We ran DD-RSH-CAM with spin-orbit coupling on KICl2 (space group Pnnm) and found that its calculated electronic band gap is 4.73 eV.
We ran r2SCAN on AcB2C2 (space group I4/mcm) and found that its average volume per atom is 12.5 Å³ per atom.
When ordered Sr0.5Ca3.5Pd (space group C2/m) is calculated with r2SCAN, the magnetic moment per atom is 0.00 Bohr magnetons per atom.
When half-Heusler ScPdSb is calculated with r2SCAN (remark: without LO-TO splitting), the highest-frequency Γ mode without LO–TO splitting is 213 cm⁻¹.
When RaSrHfSnO6 (space group Pmmm) is calculated with HSE06, the calculated minimum direct band gap is 5.16 eV, the ρ_calc is 8.29 g cm⁻³ and the energy relative to competing phases is 25 meV atom⁻¹.
When Cs2Bi2GeTe5 (space group R3m) is calculated with r2SCAN, of the electrons alone, at long wavelengths, the Δn is 1.240 and the optical refractive index is 3.550.
When BiPdTe (space group P3m1) is calculated with PBEsol with the coupling to phonons, the γ is 6.24 mJ/(mol K²).
When LiCaBi (space group Pnma) is calculated with HSE06, the magnetic moment per atom is 0.00 Bohr magnetons per atom.